Calculated properties

r2SCAN gives tetragonal Fr2AsOClF4 in I4mm, no. 107 (remark: doubtful: the cell and its end members may not have kept one structure) an energy of mixing from Fr2AsOF5 and Fr2AsOCl5 in the I4mm structure of 29.95 meV/atom.